Simulation summary

With r²SCAN+D3(BJ), we obtain for 1T-HfTe2 (P-3m1) an electronic density of states near the Fermi level (within about 0.4 eV) of 0.206 states/eV per atom.
Calculations on Rh10SnPb (C2/m) with BLYP yield an electronic density of states near the Fermi level (within about 0.4 eV) of 1.490 states/eV per atom.
Calculations on Zr3Al3Si2C4 (P-3m1) (keeping the Ti3Al3Si2C4 lattice) with AM05 yield an electronic density of states near the Fermi level (within about 0.4 eV) of 0.293 states/eV per atom.
Calculations on Ir2Co4AlGa5 (I4/mmm) with PBEsol+SOC yield an electronic density of states near the Fermi level (within about 0.4 eV) of 0.472 states/eV per atom, a largest local spin magnetic moment μ_spin of 0.266 Bohr magnetons and a magnitude of the largest atomic orbital magnetic moment of 0.017 Bohr magnetons.
With GGA-PBEsol, we obtain for MgScB4 (Pmmm) ((1+1) SL) an electronic density of states near the Fermi level (within about 0.4 eV) of 0.203 states/eV per atom, a Voigt–Reuss–Hill shear modulus of 166.8 GPa, a Young's modulus E in the Hill approximation of 380.5 GPa, a polarization-averaged intraband plasma energy of 4.797 eV, an orientation-averaged ρλ product of 14.36 10⁻¹⁶ Ω m² and a VRH Poisson's ratio of 0.140.
With GGA-PBEsol, we obtain for ZrNb3Pd4Ga4 (Cm) an electronic density of states near the Fermi level (within about 0.4 eV) of 0.444 states/eV per atom, a Voigt–Reuss–Hill shear modulus of 70.52 GPa, a Young's modulus E in the Hill approximation of 186.5 GPa, a maximum phonon frequency at Γ (simulation cell) of 263.8 cm⁻¹, a ΔE_mix vs. I4mm NbPdGa and I4mm ZrPdGa of 3.296 meV atom⁻¹ and a VRH Poisson's ratio of 0.323.
With HSE, we obtain for ScCoPtAg (Pmmm) an electronic density of states near the Fermi level (within about 0.4 eV) of 0.415 states/eV per atom, a spin polarization around the Fermi energy of -13.70 % and a largest local spin magnetic moment μ_spin of 1.980 Bohr magnetons.
With r²SCAN, we obtain for Zr2VMo3N6 (P312) an electronic density of states near the Fermi level (within about 0.4 eV) of 0.351 states/eV per atom.
With GGA-PBEsol, we obtain for CrB-type ScSi an electronic density of states near the Fermi level (within about 0.4 eV) of 0.528 states/eV per atom.
With BEEF-vdW, we obtain for CaCu2O3 (Pmmn) an electronic density of states near the Fermi level (within about 0.4 eV) of 0.319 states/eV per atom.
Calculations on Lu6As2PSb3 (C2/m) with optB88-vdW yield an electronic density of states near the Fermi level (within about 0.4 eV) of 0.171 states/eV per atom.
With r²SCAN, we obtain for Ca2La2AlGa3Si4 (Cm) an electronic density of states near the Fermi level (within about 0.4 eV) of 0.388 states/eV per atom, a maximum phonon frequency at Γ (simulation cell) of 464.4 cm⁻¹ and a ΔE_mix vs. P-3m1 CaLaAl2Si2 and P-3m1 CaLaGa2Si2 of 1.032 meV atom⁻¹.
Calculations on Pd8CuAu (Cmmm) with r²SCAN yield an electronic density of states near the Fermi level (within about 0.4 eV) of 1.350 states/eV per atom, a maximum phonon frequency at Γ (simulation cell) of 212.3 cm⁻¹ and a ΔE_mix vs. I4/mmm Pd4Cu and I4/mmm Pd4Au of -0.652 meV atom⁻¹.
Calculations on YScTe (P4/nmm) with DFT-LDA yield an electronic density of states near the Fermi level (within about 0.4 eV) of 0.872 states/eV per atom.
Calculations on VCuPd2 (P4/mmm) with DFT-LDA yield an electronic density of states near the Fermi level (within about 0.4 eV) of 0.832 states/eV per atom.
Calculations on La6Zn4AlGa (I4/mmm) with HSE yield an electronic density of states near the Fermi level (within about 0.4 eV) of 0.761 states/eV per atom.